Computed values

Crystal  Case  Method  Remark  Intrinsic-atomic-orbital (IAO) charge of Zn (ground state) [e]
amorphous HfO₂ film on amorphous InGaZn₄O₇  Zn atom (bonded to 2 O at 2.07 to 2.19 Å and 1 Hf at 3.23 Å; 1.7 Å from the defect's centre; 1.9 Å into the amorphous HfO2 from the interface) at an O vacancy (charge 0; 3.1 Å into the amorphous HfO2 from the interface) in a stack  HSE06  one small model of the interface; includes a wider rearrangement of the stack  1.10
amorphous Al₂O₃ film on amorphous InGaZn₄O₇  Zn atom (bonded to 3 O at 1.97 to 2.08 Å and 1 Zn at 2.51 Å; 1.7 Å from the defect's centre; 2.2 Å into the amorphous InGaZn4O7 from the interface) at an O vacancy (charge 0; 1.4 Å into the amorphous InGaZn4O7 from the interface) in a stack  HSE06  one small model of the interface  1.13
amorphous Al2O3 on amorphous InGa3Zn2O8  Zn atom (bonded to 4 O at 1.89 to 2.02 Å; 2.6 Å from the defect's centre; 5.6 Å into the amorphous InGa3Zn2O8 from the interface) at an O vacancy (charge +2; 6.5 Å into the amorphous InGa3Zn2O8 from the interface) in a stack  HSE06  one small model of the interface; includes a wider rearrangement of the stack; atoms move off their sites  1.52